DFT (r2SCAN) gives Cd substituting for Al at the Σ9 (221)[1-10] symmetric tilt grain boundary in fcc Al (one Cd atom per 0.48 nm² of boundary, pulled along its normal at 0 K with the lateral lattice held, 80-site bicrystal 5.6 Å across at its narrowest with boundaries 14 Å apart, strain counted from the clean bicrystal's length) a d(Al–Al) of the most-stretched pair at the stress maximum of 4.31 angstrom, a radius of the largest empty sphere at the stress maximum, to the nearest atomic centre of 2.5 angstrom and a maximum lateral displacement between neighbouring atoms at peak stress of 0.8 angstrom. HSE06 on r2SCAN geometries gives an In atom (neighbours O at 2.10, 2.16, 2.21 and 2.24 Å; H at 2.16 Å; nearest metal Zn at 2.79 Å; 1.94 Å from the defect) with the most spin in its sphere at an O vacancy holding one H (charge 0; as H on metal; the missing O was bonded to 3 In and 1 Zn; nearest metals Zn at 1.8 Å, In at 1.9 Å, In at 2.3 Å, In at 2.3 Å and Ga at 3.5 Å) in amorphous InGaZnO4 (remark: not checked against measurements; a learned potential made the glass; it may ionize in a larger cell; this method's Ga and In couplings were 30 to 70% too small in two measured radicals; the isotropic part lacks core polarization; this form is never the stable one in HSE06) an isotropic ¹¹⁵In HFCC of 4511 MHz, a principal value of A(¹¹⁵In) with the smallest magnitude of 4431 MHz, a ¹¹⁵In HFCC (intermediate-magnitude principal component) of 4433 MHz and a ¹¹⁵In A-tensor principal value (largest by absolute value) of 4669 MHz. DFT (r2SCAN) predicts that near-interface H interstitial in the nitrided SiO2/4H-SiC(11-20) stack (2.3 Å into the amorphous SiO2 from interface 1, bonded to 1 N at charge +1, bonded to 1 Si at charge -1) (remark: one site in one model; one charge is only metastable; its depth differs with its charge; the same calculation in HSE06 missed its lab check) has an ε(+1/0) − E_VBM, 4H-SiC of 3.40 eV. DFT (PBEsol) predicts that wurtzite AlN with Be on 4.17% of the cation sites and Si on 4.17% of the cation sites (stress-free, one quasi-random Al44Be2Si2N48 cell, uniform polarization reversal through the layered hexagonal structure) (remark: not checked against measurements) has a ferroelectric switching barrier of 206.9 meV per formula unit, a ΔE between final and initial polarization states, E_final − E_initial, with dopants kept on their original sites of -0.7 meV per formula unit and a half of the polarisation reversal 2P_s along the c-axis of 135.5 μC cm⁻². optB86b-vdW on r2SCAN geometries predicts that vacancy-mediated migration of Sc in B2Hf (space group P6/mmm) (on Hf's site, paired with a vacancy of Hf) (remark: not checked against measurements; may not be converged with the cell's size) has a solute–vacancy binding energy (positive = attractive) of -0.19 eV. DFT (r2SCAN) gives Pd at an interstitial site (Pd_i) in CuAu-I AlAs2Ga (an ordered alloy) a QTAIM charge of the Pd atom with the defect in the +1 charge state of -0.27 e and a QTAIM charge of the Pd atom with the defect in the 0 charge state of -0.49 e. r2SCAN+rVV10 gives a short-circuited metal-insulator-metal stack (metal: Al(111), insulator: wurtzite AlN(0001)) (12 cation planes thick, fcc Al strained to fit the film, abrupt single-domain model, planes counted from the interface that the polarization points away from) (remark: not checked against measurements; an electrode reconstructed) a mean cation Bader charge q_Bader in cation plane 7 of 2.40 e, a mean cation Bader charge q_Bader in cation plane 8 of 2.40 e, a mean cation Bader charge q_Bader in cation plane 9 of 2.40 e, a mean cation Bader charge q_Bader in cation plane 10 of 2.40 e, a mean cation Bader charge q_Bader in cation plane 11 of 2.40 e and a mean cation Bader charge q_Bader in cation plane 12 of 2.12 e. HSE06 ΔSCF on r2SCAN geometries gives a Zn atom (with a share of the trapped electrons; neighbours O at 1.93, 2.03 and 2.15 Å; nearest metal In at 2.60 Å; 1.76 Å from the defect) at an O vacancy (charge 0; the missing O was bonded to 1 In and 2 Zn; nearest metals In at 1.2 Å, Zn at 1.8 Å, Zn at 1.8 Å, In at 3.4 Å and Zn at 3.5 Å) in non-crystalline In-Zn oxide of metal composition In:Zn = 1:1 (remark: not checked against measurements; a learned potential made the glass) a ΔBE(Zn 2p) relative to the Zn mean in the defect-free film of 0.26 eV.